DFT results

* hafnium titanium vanadium nitride Hf2TiVN4 (R-3m, #166): r2SCAN density of states within about 0.2 eV of the Fermi level 0.470 states/eV per atom, shear modulus (Hill average) 174.6 GPa, Young's modulus (Hill average) 432.8 GPa, elastic constant C11 494.5 GPa, elastic constant C12 163.1 GPa, elastic constant C13 173.4 GPa
* Ti-Ta-Mo compound TiTaMo2 (P4mm, #99), (110) slab, film thickness 8.9 Å: HISS (remark: doubtful: it includes the strain energy of another functional's geometry) surface energy 2.7 J/m²
* InGaTe3 (Cc), (010) surface, 19.2 Å film: HSE06 computed band gap 1.6 eV
* Ti2InN (R-3m), (11-20) surface, 4.6 Å film: r2SCAN density of states within about 0.2 eV of the Fermi level 0.502 states/eV per atom
* PdBiS (P213), I substituting for S, 1 in 8: TM (remark: doubtful: it includes the strain energy of another functional's geometry) substitution energy 0.7 eV
* La2Sc2Ge2N (I4/mmm, #139): PBEsol elastic constant C33 154.0 GPa, elastic constant C44 34.27 GPa, Poisson's ratio (Hill average) 0.244, longitudinal speed of sound in a polycrystal 5.146 km/s, transverse speed of sound in a polycrystal 2.994 km/s, elastic Debye temperature 356.1 K
* Ti2ZnSn (I4/mmm), (100) surface, 8.0 Å film: PBEsol work function 4.1 eV
* Hf-Au compound Hf2Au3 (I4/mmm, #139): r2SCAN volume 19 Å³ per atom
* La-Au-In compound LaAu3In4 (P4/mmm, #123), Cd(Au) (5-fold site), 1/12 substitution: PBEsol density of states within about 0.4 eV of the Fermi level 0.423 states/eV per atom
* Ca-Cu compound Ca2Cu3 (P-3m1, #164), (10-10) slab, film thickness 10.6 Å: HSE06 (remark: doubtful) density of states within about 0.2 eV of the Fermi level 0.471 states/eV per atom
* HfTiS3Se (Cm, #8), N(S) (site 6 of 6), 1/18 substitution: r²SCAN+D3(BJ) substitution energy 1.3 eV
* Sc2Rh4Cu2B (I4/mmm), C substituting for B, 1 in 4: PBEsol substitution energy 1.0 eV